| formula | space group | method | energy of mixing from MgHgZn2Se4 and MgHgZn2Te4 in the I-42m structure [meV/atom] |
|---|---|---|---|
| MgHgZn2Te3Se | Cm | DFT-HSE06 | 8.316 |